cubic SrF2 [Fm-3m] (at 15 GPa) was studied in GW (G0W0 from PBE), where its calculated E$_g$ (direct) equals 11.11 eV.

tetragonal ScAlN$_2$ [P$\bar{4}$m2] (biaxial ε$_∥$ = -1%, (001) plane) was studied in HSE03, where its calculated E$_g$ (direct) equals 4.036 eV.